Calculated properties

monoclinic Mg₉AlPd₄Cu₂ [Cm], dopant pair: middle by DFT (LDA) (remark: doubtful: it includes the strain energy of another functional's geometry) -> pair interaction energy (negative = attractive) 0.013 eV
monoclinic La₃Co₃Ni₃As₅P [P2], two solute atoms far from each other by DFT (r2SCAN) (remark: doubtful: the reference from which the result counts may be unsound) -> pair interaction energy (negative = attractive) 0.156 eV